First-principles data

Compound  System  Theory  Remark  Result
nitrided SiO2 on 4H-SiC(11-20)  Si atom (bonded to 1 H at 1.48 Å, 1 N at 1.81 Å and 2 C at 1.82 to 1.92 Å; 5.7 Å from the defect's centre; 0.7 Å into the 4H-SiC from the interface) at interstitial H (charge -1; 2.4 Å into the amorphous SiO2 from the interface) in a stack  r²SCAN ΔSCF on HSE06 geometries  atoms' shifts narrowly missed their lab check; one small model of the interface; the frozen core made Si's shifts 12% too large in test molecules  shift in the silicon 2p core-electron binding energy from its mean inside the pristine 4H-SiC -0.50 eV
SiO2/Si(110) interface  Si atom (bonded to 1 P at 2.34 Å and 3 Si at 2.35 to 2.40 Å; bonded to the added P; 0.8 Å into the Si from the interface) at a Si dangling bond (backed by two O and one Si) with P in place of the Si (charge 0; 1.5 Å into the amorphous SiO2 from the interface) in a stack  PBEsol ΔSCF on HSE06 geometries  atoms' shifts narrowly missed their lab check; one small model of the interface; the frozen core made Si's shifts 12% too large in test molecules  BE(Si 2p) − mean BE(Si 2p inside defect-free Si) -0.14 eV; initial-state part of ΔE_B(Si 2p) w.r.t. the mean E_B of interior sites in the Si with the defect absent -0.25 eV; final-state relaxation part of the Si 2p chemical shift vs. the average line inside defect-free silicon 0.11 eV